Fe2CuAl3, (110) film, about 8 Å thick, with Ag for the outermost Cu | HSE12s | density of states within about 0.2 eV of the Fermi level 0.188 states/eV per atom | spin polarisation near the Fermi level -14.14 % | largest spin moment on one atom 3.044 μB
Cr₅NiS₈(100) surface in No. 2, t_film = 10.1 Å | DFT-PBEsol (remark: not the ground state) | density of states within about 0.2 eV of the Fermi level 0.662 states/eV per atom | spin polarisation near the Fermi level 14.12 % | largest spin moment on one atom 2.252 μB